DFT results

Al6B19O30N5 (No. 160); r2SCAN; share of the strongest infrared line between 770 and 1250 cm⁻¹ in the strength of all: 12 %; strength of the strongest infrared line between 770 and 1250 cm⁻¹: 7101 km/mol per formula unit; strength per volume of all the infrared lines between 770 and 1250 cm⁻¹: 105.66 km/mol per Å³
quartz-type BPO4; r2SCAN; share of the strongest infrared line between 770 and 1250 cm⁻¹ in the strength of all: 27 %; strength of the strongest infrared line between 770 and 1250 cm⁻¹: 1743 km/mol per formula unit; strength per volume of all the infrared lines between 770 and 1250 cm⁻¹: 89.40 km/mol per Å³
LiBO2 (No. 29); r2SCAN; share of the strongest infrared line between 770 and 1250 cm⁻¹ in the strength of all: 14 %; strength of the strongest infrared line between 770 and 1250 cm⁻¹: 461 km/mol per formula unit; strength per volume of all the infrared lines between 770 and 1250 cm⁻¹: 82.41 km/mol per Å³